Simulation summary

compound & space group & theory & magnetic moment [μB/atom] \\
\hline
intermetallic Ti$_{3}$TaCo$_{4}$ & R-3m, rhombohedral & r2SCAN & 0.6 \\